Simulation summary

When a sheet of HfPt4S4Se6 [Cm] (2 layers) is calculated with EV93 (remark: doubtful), the electron affinity χ is 4.3 eV.
We ran DFT-PBEsol on As1 Hg1 Sb1(11-20) surface [P3m1] (9.9 Å film) and found that its electron affinity χ is 3.7 eV.
When Mg2 S1 Se1(110) surface [I-42d] (6.1 Å film) is calculated with GAM, the electron affinity χ is 3.2 eV.
We ran r²SCAN+SOC on Pb1 S2(110) surface [Pa-3] (9.7 Å film) and found that its electron affinity χ is 3.6 eV.
When Hf1 Mn1 O4(010) surface [P2/c] (15.4 Å film) is calculated with DFT-PBEsol (remark: not the ground state), the electron affinity χ is 6.2 eV.
We ran DFT (r2SCAN) on a (100) film of Mg2TaN3 (about 10 Å thick ({11-20} on the underlying hexagonal axes), with Ca for the outermost Mg) and found that its electron affinity χ is 0.9 eV.
We ran HISS+SOC on the (101) surface of Ca3W2N6 [I4/mmm] (3.8 Å film) (remark: doubtful: this k-mesh is coarse for a metal) and found that its electron affinity χ is 2.1 eV.
When a free-standing 2D crystal of S4 Te1 Zr1 [C2/m] (5 layers) is calculated with rVV10, the electron affinity χ is 5.2 eV.
We ran hybrid DFT (HSE06) on As2 B1 K3(110) surface [C2/c] (6.3 Å film) and found that its electron affinity χ is 1.6 eV.
We ran HSEsol on Ge4 S2 Se1 Te1(11-20) surface [R3m] (7.8 Å film) and found that its electron affinity χ is 3.8 eV.
When Ge1 Li2 S4 Sr1(100) surface [I-42m] (13.0 Å film) is calculated with hybrid DFT (HSE06), the electron affinity χ is 3.7 eV.
We ran DFT (r2SCAN) on B1 C3 K2 N3(010) surface [Fdd2] (10.0 Å film) and found that its electron affinity χ is 1.2 eV.
We ran DFT (r2SCAN) on Cs1 S2 Sc1(11-20) surface [P6_3/mmc] (7.7 Å film) and found that its electron affinity χ is 1.9 eV.
We ran hybrid DFT (HSE06) on the (100) surface of Cd4AsSe2I [I-42m] (12.4 Å film) and found that its electron affinity χ is 3.7 eV.
We ran DFT (LDA) on the (100) surface of In6PSb5 [C2] (13.6 Å film) and found that its electron affinity χ is 4.2 eV.
We ran SCAN+rVV10 on a free-standing 2D crystal of Sc2 Se3 [P-3m1] (2 layers) and found that its electron affinity χ is 4.9 eV.
We ran SCAN on chalcopyrite AgInSe2(110) surface (6.4 Å film) and found that its electron affinity χ is 4.2 eV.
We ran hybrid DFT (HSE06) on F6 Ga1 In1 Mn1(11-20) surface [P312] (5.4 Å film) and found that its electron affinity χ is 2.0 eV.
We ran HISS+SOC on Cu1 P1 Sr1(11-20) surface [P-6m2] (10.1 Å film) (remark: doubtful: this k-mesh is coarse for a metal) and found that its electron affinity χ is 2.6 eV.
We ran hybrid DFT (HSE06) on Ca1 N1 Rh1 Si1(100) surface [P4/nmm] (3.9 Å film) and found that its electron affinity χ is 3.2 eV.
We ran DFT (r2SCAN) on Cd2 O1 S1(110) surface [Cmc2_1] (10.5 Å film) (remark: doubtful: the cells may differ in a second way, such as a distortion that only some of them made, so their differences needn't come from the stated change) and found that its electron affinity χ is 4.8 eV.
We ran rVV10 on a sheet of CdI2 [P-3m1] (2 layers) and found that its electron affinity χ is 4.3 eV.
When Cd2 Hg2 S1 Te3(11-20) surface [R3m] (4.5 Å film) is calculated with hybrid DFT (HSE06), the electron affinity χ is 3.5 eV.
We ran hybrid DFT (HSE06) on In2 N4 Sc1 Y1(110) surface [P4mm] (11.7 Å film) and found that its electron affinity χ is 2.6 eV.